Calculated properties

Within r2SCAN+rVV10, a Si atom (in C3H9Si; bonded to 3 C, and to O of the surface) of reacted SiMe3Cl (split into C3H9Si (on O) and Cl (on Ga)) on (010)-oriented β-Ga<sub>2</sub>O<sub>3</sub> with a hydroxylated surface (terminal OH: 5.8 × 10¹⁴ cm⁻², bridging OH: 5.8 × 10¹⁴ cm⁻²) (coverage 0.73 per nm²) (remark: other products may be lower) is found to have a bond length Si-C of 1.85 Å, a bond length Si-O (to the surface) of 1.72 Å and a height above the adsorbate-free surface's top heavy atom of 1.4 Å.